DFT results

1. ZnHg2Te3 [C2]: r2SCANh calculated largest Eg near the Fermi energy 1.282 eV, calculated electronic gap between occupied and empty levels 1.282 eV
2. tetragonal TiPbO3 [P4mm], In dopant on a Pb site, 16.7% In-doped: GGA-PBE calculated largest Eg near the Fermi energy 0.974 eV, calculated electronic gap between occupied and empty levels 0.248 eV
3. Ga2AlP3 [P3m1], neutral P vacancy (next to 3 Al and 1 Ga), 24-atom cell: GGA-PBE (remark: doubtful: the moment doesn't fit the electron count, so bands are partly filled on this k-mesh) calculated largest Eg near the Fermi energy 0.465 eV, calculated electronic gap between occupied and empty levels 0.000 eV
4. Al3GaInN5 [R3m], Zn dopant on an In site, 1-in-4 replacement: PBEsol+D3(BJ) calculated largest Eg near the Fermi energy 1.549 eV, calculated electronic gap between occupied and empty levels 0.000 eV
5. Bi3Sb3Se4Te5, neutral Se-on-Te antisite (site 5 of 5) in a sheet, 30 atoms/cell: GGA-PBE calculated largest Eg near the Fermi energy 0.674 eV, calculated electronic gap between occupied and empty levels 0.674 eV
6. SnSiGe2 [P1], neutral Sn-on-Ge antisite (site 2 of 4), 32 atoms/cell: r2SCANh (remark: doubtful: the step to a band edge, which was taken from another method's bands, may not hold here) calculated largest Eg near the Fermi energy 0.451 eV, calculated electronic gap between occupied and empty levels 0.451 eV
7. w-AlN, In dopant on an Al site, 1-in-18 replacement: r2SCAN meta-GGA calculated largest Eg near the Fermi energy 4.336 eV, calculated electronic gap between occupied and empty levels 4.336 eV; vs experimental value: undoped AlN (hexagonal, P63mc): band gap 6.28 eV (0 K)
8. InB5Al2N8 [I-4m2], neutral Al-on-B antisite (4-fold site), 32 atoms/cell: r2SCAN meta-GGA calculated largest Eg near the Fermi energy 3.684 eV, calculated electronic gap between occupied and empty levels 3.684 eV